Relaxed structures from a DFT study of Ru on Si's site at the Lomer edge dislocation in Si (Fd-3m)

They can include metastable forms and reference structures, such as a clean host or a free molecule. Learned potentials proposed many of the starting structures, and made any amorphous part.

The defect in the dipole's cell (RuSi559), relaxed in r2SCAN:
560
Lattice="19.118 -19.3038 -1.9265 19.1181 19.3038 1.9234 0 0 15.3992" pbc="T T T"
Si 19.198 -17.249 -0.001
Si 21.214 -15.866 -0.002
Si 17.389 -15.841 -0.002
Si 15.897 -11.677 -0.003
Si 19.629 -11.74 -0.001
Si 23.465 -11.728 -0.005
Si 12.131 -11.552 -0.003
Si 25.446 -10.366 -0.004
Si 10.197 -10.29 -0.001
Si 14.056 -10.289 -0.002
Si 17.791 -10.313 0.001
Si 21.542 -10.338 -0.005
Si 8.274 -6.472 -0.001
Si 12.117 -6.47 -0.001
Si 15.827 -6.305 0.002
Si 19.525 -6.217 -0.035
Si 23.398 -6.167 -0.005
Si 27.35 -6.033 -0.003
Si 31.275 -6.034 -0.003
Si 10.194 -5.238 -0.001
Si 6.49 -5.023 -0.001
Si 13.898 -5.02 0.001
Si 17.577 -4.813 -0.004
Si 21.395 -4.82 -0.018
Si 25.287 -4.739 -0.003
Si 33.337 -4.739 -0.003
Si 29.312 -4.57 -0.003
Si 9.002 -1.244 -0.001
Si 11.384 -1.244 -0.001
Si 5.41 -0.765 0
Si 14.974 -0.763 -0.001
Si 1.539 -0.71 0
Si 18.847 -0.71 -0.003
Si 22.721 -0.667 -0.003
Si 35.903 -0.666 -0.003
Si 26.665 -0.542 -0.003
Si 31.961 -0.543 -0.003
Si 18.848 -18.593 1.923
Si 17.579 -14.485 1.924
Si 21.394 -14.495 1.923
Si 19.531 -13.107 1.923
Si 23.393 -13.132 1.922
Si 15.829 -12.99 1.924
Si 10.195 -9.01 1.924
Si 14.052 -9.007 1.924
Si 17.783 -8.983 1.925
Si 21.552 -8.956 1.922
Si 25.448 -8.932 1.922
Si 29.311 -8.925 1.922
Si 8.262 -7.747 1.924
Si 12.127 -7.745 1.924
Si 15.895 -7.621 1.924
Si 19.629 -7.569 1.915
Si 23.468 -7.568 1.92
Si 27.375 -7.481 1.922
Si 10.194 -3.992 1.924
Si 6.583 -3.722 1.924
Si 13.803 -3.719 1.924
Si 17.385 -3.456 1.924
Si 21.207 -3.444 1.917
Si 25.162 -3.342 1.921
Si 33.463 -3.341 1.922
Si 29.312 -3.109 1.922
Si 8.505 -2.478 1.923
Si 11.881 -2.476 1.925
Si 4.986 -2.099 1.925
Si 15.398 -2.095 1.924
Si 19.197 -2.054 1.921
Si 23.051 -2.027 1.917
Si 35.569 -2.02 1.922
Si 27.056 -1.893 1.922
Si 31.567 -1.893 1.922
Si 7.937 1.896 1.924
Si 12.447 1.896 1.924
Si 3.936 2.022 1.925
Si 16.449 2.022 1.923
Si 20.308 2.053 1.922
Si 24.105 2.098 1.923
Si 34.521 2.101 1.922
Si 27.626 2.48 1.922
Si 31.003 2.48 1.923
Si 10.191 3.112 1.924
Si 6.041 3.345 1.924
Si 14.342 3.343 1.924
Si 18.29 3.437 1.924
Si 22.117 3.46 1.923
Si 25.702 3.722 1.923
Si 32.925 3.725 1.922
Si 29.314 3.995 1.922
Si 8.254 7.486 1.923
Si 12.129 7.484 1.924
Si 16.037 7.57 1.924
Si 19.88 7.563 1.923
Si 23.614 7.623 1.923
Si 27.383 7.748 1.923
Si 10.192 8.928 1.924
Si 14.056 8.935 1.924
Si 17.955 8.956 1.924
Si 21.725 8.984 1.923
Si 25.458 9.01 1.923
Si 23.681 12.993 1.923
Si 16.111 13.137 1.924
Si 19.976 13.108 1.924
Si 18.112 14.497 1.924
Si 21.928 14.487 1.923
Si 19.198 -17.249 3.848
Si 21.215 -15.866 3.848
Si 17.389 -15.841 3.848
Si 15.894 -11.679 3.849
Si 19.628 -11.738 3.847
Si 23.468 -11.732 3.848
Si 12.127 -11.554 3.849
Si 25.448 -10.367 3.847
Si 10.194 -10.291 3.849
Si 14.051 -10.291 3.848
Si 17.783 -10.318 3.849
Si 21.551 -10.344 3.847
Si 8.273 -6.472 3.849
Si 12.114 -6.471 3.849
Si 15.825 -6.309 3.848
Si 19.528 -6.193 3.845
Si 23.396 -6.167 3.846
Si 27.35 -6.033 3.847
Si 31.274 -6.034 3.847
Si 10.193 -5.237 3.849
Si 6.49 -5.023 3.849
Si 13.897 -5.021 3.849
Si 17.577 -4.815 3.847
Si 21.393 -4.809 3.845
Si 25.287 -4.738 3.846
Si 33.337 -4.739 3.847
Si 29.312 -4.57 3.847
Si 9.001 -1.244 3.849
Si 11.382 -1.243 3.85
Si 5.409 -0.765 3.849
Si 14.973 -0.763 3.849
Si 1.539 -0.71 3.85
Si 18.846 -0.711 3.847
Si 22.717 -0.673 3.845
Si 35.903 -0.666 3.847
Si 26.664 -0.543 3.847
Si 31.961 -0.543 3.847
Si 7.543 0.545 3.849
Si 12.839 0.547 3.849
Si 3.602 0.668 3.849
Si 16.782 0.668 3.848
Si 20.656 0.709 3.847
Si 24.527 0.761 3.846
Si 34.096 0.768 3.847
Si 28.122 1.246 3.847
Si 30.504 1.247 3.847
Si 10.192 4.574 3.849
Si 6.167 4.743 3.849
Si 14.217 4.741 3.849
Si 18.112 4.808 3.848
Si 21.929 4.816 3.848
Si 25.61 5.023 3.848
Si 33.019 5.027 3.846
Si 29.316 5.242 3.847
Si 8.23 6.038 3.848
Si 12.155 6.036 3.849
Si 16.109 6.168 3.849
Si 19.977 6.195 3.848
Si 23.682 6.31 3.848
Si 27.393 6.473 3.848
Si 31.236 6.477 3.846
Si 17.955 10.347 3.849
Si 21.724 10.32 3.848
Si 25.457 10.294 3.848
Si 14.057 10.371 3.849
Si 16.037 11.734 3.849
Si 19.879 11.741 3.848
Si 23.613 11.681 3.848
Si 12.13 11.822 3.849
Si 22.117 15.843 3.848
Si 18.291 15.868 3.849
Si 20.308 17.251 3.848
Si 18.848 -18.592 5.773
Si 17.579 -14.485 5.773
Si 21.394 -14.495 5.773
Si 19.531 -13.105 5.773
Si 23.395 -13.135 5.772
Si 15.826 -12.992 5.773
Si 10.194 -9.011 5.774
Si 14.05 -9.007 5.773
Si 17.782 -8.983 5.773
Si 21.55 -8.954 5.772
Si 25.448 -8.932 5.772
Si 29.311 -8.925 5.772
Si 8.262 -7.747 5.774
Si 12.126 -7.745 5.774
Si 15.894 -7.62 5.773
Si 19.626 -7.563 5.773
Si 23.468 -7.568 5.772
Si 27.375 -7.481 5.772
Si 10.192 -3.991 5.774
Si 6.582 -3.722 5.774
Si 13.803 -3.72 5.774
Si 17.386 -3.459 5.773
Si 21.211 -3.439 5.772
Si 25.161 -3.341 5.772
Si 33.462 -3.341 5.772
Si 29.312 -3.109 5.772
Si 8.503 -2.477 5.774
Si 11.881 -2.477 5.774
Si 4.985 -2.099 5.775
Si 15.399 -2.096 5.773
Si 19.196 -2.054 5.773
Si 23.053 -2.023 5.772
Si 35.568 -2.019 5.772
Si 27.056 -1.893 5.772
Si 31.567 -1.893 5.772
Si 7.937 1.896 5.774
Si 12.446 1.897 5.774
Si 3.937 2.022 5.774
Si 16.449 2.022 5.773
Si 20.307 2.052 5.772
Si 24.103 2.094 5.772
Si 34.52 2.101 5.772
Si 27.626 2.48 5.772
Si 31.002 2.48 5.772
Si 10.191 3.112 5.774
Si 6.042 3.344 5.774
Si 14.342 3.343 5.774
Si 18.29 3.437 5.773
Si 22.117 3.458 5.773
Si 25.7 3.719 5.772
Si 32.924 3.725 5.771
Si 29.314 3.995 5.772
Si 8.256 7.485 5.774
Si 12.13 7.484 5.774
Si 16.037 7.57 5.774
Si 19.879 7.563 5.773
Si 23.613 7.623 5.773
Si 27.381 7.748 5.772
Si 10.193 8.928 5.774
Si 14.057 8.935 5.774
Si 17.955 8.956 5.774
Si 21.724 8.984 5.773
Si 25.457 9.01 5.773
Si 23.681 12.994 5.773
Si 16.111 13.137 5.774
Si 19.976 13.108 5.773
Si 18.112 14.498 5.774
Si 21.928 14.487 5.773
Si 19.198 -17.248 7.698
Si 21.215 -15.866 7.697
Si 17.389 -15.841 7.698
Si 15.894 -11.679 7.698
Si 19.628 -11.738 7.698
Si 23.468 -11.732 7.697
Si 12.127 -11.554 7.698
Si 25.448 -10.367 7.697
Si 10.194 -10.291 7.699
Si 14.05 -10.291 7.698
Si 17.782 -10.318 7.697
Si 21.551 -10.344 7.697
Si 8.273 -6.472 7.699
Si 12.114 -6.471 7.699
Si 15.825 -6.308 7.698
Si 19.528 -6.194 7.702
Si 23.396 -6.167 7.698
Si 27.35 -6.033 7.697
Si 31.274 -6.034 7.697
Si 10.193 -5.237 7.699
Si 6.49 -5.023 7.699
Si 13.897 -5.021 7.699
Si 17.577 -4.815 7.699
Si 21.393 -4.809 7.7
Si 25.287 -4.738 7.697
Si 33.337 -4.739 7.697
Si 29.312 -4.57 7.697
Si 9 -1.244 7.699
Si 11.382 -1.242 7.699
Si 5.409 -0.765 7.7
Si 14.973 -0.762 7.697
Si 1.539 -0.709 7.7
Si 18.846 -0.711 7.698
Si 22.717 -0.673 7.699
Si 35.903 -0.666 7.697
Si 26.664 -0.543 7.697
Si 31.961 -0.543 7.697
Si 7.543 0.546 7.699
Si 12.838 0.547 7.698
Si 3.602 0.668 7.699
Si 16.782 0.668 7.698
Si 20.656 0.709 7.698
Si 24.527 0.762 7.699
Si 34.095 0.768 7.697
Si 28.123 1.247 7.697
Si 30.505 1.248 7.697
Si 10.192 4.574 7.699
Si 6.168 4.741 7.699
Si 14.217 4.741 7.699
Si 18.112 4.807 7.698
Si 21.928 4.815 7.698
Si 25.609 5.022 7.696
Si 33.016 5.025 7.697
Si 29.314 5.24 7.697
Si 8.23 6.037 7.699
Si 12.155 6.036 7.699
Si 16.109 6.168 7.699
Si 19.976 6.195 7.698
Si 23.681 6.309 7.697
Si 27.392 6.472 7.697
Si 31.234 6.475 7.697
Si 17.955 10.347 7.699
Si 21.724 10.32 7.698
Si 25.457 10.294 7.698
Si 14.057 10.371 7.699
Si 16.037 11.734 7.699
Si 19.879 11.741 7.698
Si 23.613 11.681 7.698
Si 12.13 11.822 7.699
Si 22.117 15.843 7.698
Si 18.291 15.868 7.699
Si 20.308 17.251 7.698
Si 18.848 -18.593 9.623
Si 17.579 -14.485 9.623
Si 21.394 -14.495 9.623
Si 19.531 -13.107 9.622
Si 23.393 -13.132 9.623
Si 15.829 -12.989 9.624
Si 10.195 -9.011 9.624
Si 14.052 -9.007 9.623
Si 17.783 -8.983 9.621
Si 21.552 -8.956 9.622
Si 25.448 -8.932 9.622
Si 29.311 -8.925 9.622
Si 8.263 -7.747 9.624
Si 12.127 -7.746 9.624
Si 15.895 -7.621 9.623
Si 19.63 -7.569 9.632
Si 23.468 -7.568 9.624
Si 27.375 -7.481 9.622
Si 10.194 -3.992 9.624
Si 6.582 -3.722 9.624
Si 13.803 -3.719 9.622
Si 17.385 -3.456 9.622
Si 21.208 -3.444 9.627
Si 25.162 -3.342 9.623
Si 33.463 -3.341 9.622
Si 29.312 -3.109 9.622
Si 8.504 -2.478 9.624
Si 11.88 -2.475 9.623
Si 4.986 -2.099 9.625
Si 15.398 -2.095 9.622
Si 19.197 -2.055 9.624
Si 23.052 -2.027 9.628
Si 35.569 -2.019 9.622
Si 27.056 -1.893 9.622
Si 31.567 -1.893 9.622
Si 7.937 1.897 9.624
Si 12.447 1.897 9.624
Si 3.936 2.022 9.624
Si 16.45 2.022 9.623
Si 20.308 2.054 9.623
Si 24.105 2.099 9.622
Si 34.52 2.101 9.621
Si 27.626 2.48 9.622
Si 31.003 2.481 9.623
Si 10.191 3.112 9.624
Si 6.041 3.344 9.624
Si 14.342 3.343 9.624
Si 18.29 3.437 9.623
Si 22.117 3.46 9.623
Si 25.702 3.722 9.622
Si 32.925 3.726 9.623
Si 29.314 3.996 9.623
Si 8.256 7.485 9.624
Si 12.13 7.484 9.624
Si 16.037 7.57 9.624
Si 19.879 7.562 9.623
Si 23.613 7.622 9.622
Si 27.381 7.747 9.622
Si 10.193 8.928 9.623
Si 14.057 8.935 9.624
Si 17.955 8.956 9.624
Si 21.724 8.984 9.623
Si 25.457 9.01 9.622
Si 23.681 12.993 9.623
Si 16.111 13.137 9.624
Si 19.976 13.108 9.623
Si 18.112 14.497 9.623
Si 21.928 14.487 9.623
Si 19.198 -17.249 11.548
Si 21.214 -15.866 11.547
Si 17.389 -15.841 11.548
Si 19.629 -11.74 11.546
Si 12.131 -11.552 11.55
Si 25.446 -10.365 11.548
Si 10.197 -10.29 11.549
Si 14.056 -10.289 11.549
Si 17.791 -10.313 11.545
Si 21.541 -10.337 11.549
Si 8.274 -6.472 11.549
Si 12.116 -6.471 11.549
Si 15.827 -6.304 11.544
Si 23.398 -6.166 11.548
Si 27.35 -6.033 11.547
Si 31.274 -6.034 11.547
Si 10.194 -5.238 11.549
Si 6.49 -5.023 11.549
Si 13.897 -5.019 11.546
Si 17.578 -4.813 11.549
Si 25.288 -4.739 11.547
Si 33.337 -4.739 11.547
Si 29.312 -4.57 11.547
Si 9.002 -1.244 11.549
Si 11.384 -1.244 11.549
Si 5.41 -0.765 11.549
Si 14.974 -0.763 11.547
Si 1.539 -0.71 11.549
Si 18.847 -0.71 11.549
Si 22.722 -0.667 11.548
Si 35.903 -0.666 11.546
Si 26.665 -0.542 11.547
Si 31.961 -0.543 11.547
Si 7.544 0.545 11.549
Si 12.839 0.547 11.548
Si 3.603 0.668 11.549
Si 16.783 0.668 11.548
Si 20.657 0.71 11.548
Si 24.53 0.766 11.547
Si 34.096 0.768 11.546
Si 28.123 1.246 11.547
Si 30.505 1.247 11.547
Si 10.192 4.574 11.549
Si 6.167 4.744 11.55
Si 14.217 4.741 11.549
Si 18.112 4.808 11.548
Si 21.929 4.816 11.548
Si 25.61 5.024 11.547
Si 33.019 5.028 11.548
Si 29.316 5.242 11.548
Si 8.23 6.038 11.549
Si 12.155 6.036 11.549
Si 16.109 6.168 11.549
Si 19.977 6.195 11.548
Si 23.682 6.31 11.547
Si 27.394 6.473 11.547
Si 31.236 6.477 11.548
Si 17.956 10.347 11.548
Si 21.724 10.32 11.548
Si 25.457 10.294 11.547
Si 14.057 10.371 11.548
Si 16.037 11.734 11.549
Si 19.879 11.741 11.548
Si 23.614 11.681 11.547
Si 12.13 11.822 11.549
Si 22.117 15.843 11.548
Si 18.291 15.868 11.548
Si 20.308 17.251 11.548
Si 15.897 -11.677 11.55
Si 23.465 -11.728 11.55
Si 19.526 -6.219 11.583
Si 21.394 -4.82 11.562
Si 18.849 -18.592 13.473
Si 17.58 -14.485 13.473
Si 21.393 -14.495 13.472
Si 19.53 -13.105 13.472
Si 23.392 -13.132 13.472
Si 15.829 -12.99 13.473
Si 10.205 -9.009 13.474
Si 14.073 -9.005 13.473
Si 17.827 -8.964 13.472
Si 21.511 -8.924 13.472
Si 25.445 -8.931 13.472
Si 29.31 -8.925 13.472
Si 8.269 -7.747 13.474
Si 12.142 -7.744 13.474
Si 15.917 -7.602 13.473
Ru 19.621 -7.557 13.474
Si 23.458 -7.565 13.471
Si 27.374 -7.48 13.472
Si 10.193 -3.992 13.474
Si 6.583 -3.722 13.474
Si 13.805 -3.721 13.473
Si 17.383 -3.458 13.472
Si 21.213 -3.434 13.471
Si 25.162 -3.341 13.472
Si 33.463 -3.341 13.472
Si 29.313 -3.108 13.472
Si 8.504 -2.477 13.473
Si 11.882 -2.478 13.474
Si 4.986 -2.099 13.474
Si 15.398 -2.095 13.473
Si 19.195 -2.055 13.472
Si 23.054 -2.021 13.472
Si 35.569 -2.02 13.471
Si 27.056 -1.893 13.472
Si 31.567 -1.893 13.472
Si 7.937 1.896 13.474
Si 12.447 1.897 13.473
Si 3.936 2.022 13.474
Si 16.45 2.022 13.473
Si 20.308 2.054 13.472
Si 24.105 2.098 13.472
Si 34.521 2.101 13.471
Si 27.626 2.48 13.472
Si 31.003 2.481 13.472
Si 10.192 3.112 13.474
Si 6.042 3.345 13.474
Si 14.342 3.343 13.473
Si 18.29 3.437 13.473
Si 22.118 3.46 13.473
Si 25.702 3.722 13.472
Si 32.925 3.725 13.472
Si 29.314 3.995 13.472
Si 8.254 7.486 13.474
Si 12.129 7.485 13.474
Si 16.037 7.57 13.473
Si 19.88 7.563 13.473
Si 23.614 7.623 13.472
Si 27.383 7.748 13.473
Si 10.192 8.928 13.473
Si 14.056 8.935 13.473
Si 17.955 8.956 13.473
Si 21.725 8.984 13.473
Si 25.458 9.01 13.473
Si 23.681 12.993 13.473
Si 16.111 13.137 13.474
Si 19.976 13.108 13.473
Si 18.112 14.497 13.473
Si 21.928 14.487 13.473
Si 7.544 0.545 15.399
Si 12.839 0.547 15.398
Si 3.603 0.668 15.399
Si 16.783 0.668 15.398
Si 20.657 0.71 15.397
Si 24.53 0.766 15.398
Si 34.096 0.768 15.396
Si 28.124 1.246 15.397
Si 30.506 1.248 15.397
Si 10.192 4.574 15.398
Si 6.167 4.743 15.398
Si 14.217 4.741 15.398
Si 18.112 4.808 15.398
Si 21.929 4.816 15.398
Si 25.61 5.023 15.397
Si 33.019 5.027 15.397
Si 29.315 5.241 15.397
Si 8.229 6.037 15.398
Si 12.154 6.036 15.398
Si 16.109 6.168 15.398
Si 19.976 6.195 15.398
Si 23.682 6.31 15.397
Si 27.393 6.473 15.397
Si 31.236 6.476 15.397
Si 17.956 10.347 15.398
Si 21.726 10.32 15.397
Si 25.462 10.294 15.397
Si 14.057 10.371 15.398
Si 16.038 11.734 15.398
Si 19.88 11.741 15.398
Si 23.617 11.68 15.397
Si 12.13 11.822 15.398
Si 22.117 15.843 15.398
Si 18.291 15.868 15.398
Si 20.308 17.251 15.398
